r2SCAN+rVV10 predicts that a top Al atom (originally bonded to 3 F and 3 O) carrying 3 C2H5 (the surface has 3 F fewer) on fluorinated α-Al2O3(0001), with 10.2 F per nm² (in a rebuilt form of the surface, 1.37 nm² cell) (remark: a state may be metastable; the surface has many rebuilt forms, and lower ones may exist) has an outward displacement of the Al atom of 0.70 Å.